| formula | system | functional | summed spin population Σρ(Cd) [electrons] | summed spin population Σρ(Ga) [electrons] | summed spin population Σρ(N) [electrons] | summed spin population Σρ(Si) [electrons] |
|---|---|---|---|---|---|---|
| wurtzite gallium(III) nitride | Si_Ga-Cd_Ga, +1 charge state, S = 1/2, symmetry close to C1 | r2SCAN on HSE06 geometries | 0.04 | -0.03 | 1.00 | 0.00 |